Simulation summary

r2SCAN predicts that tetragonal Fe2YC2 (space group I4/mmm) (remark: metallic, and in good metals electrons carry most of the heat) has a Pugh's ductility index (B/G) of 1.89, a P-wave velocity VP of 6.74 km s⁻¹, a transverse speed of sound of 3.76 km s⁻¹, an average sound speed v_avg of 4.18 km s⁻¹, a θ_Debye of 556 K and a minimum lattice thermal conductivity of 1.6 W/m-K.
HSE06 predicts that orthorhombic phosphorus pentabromide (space group Pbcm) has a calculated band gap Eg of 2.78 eV.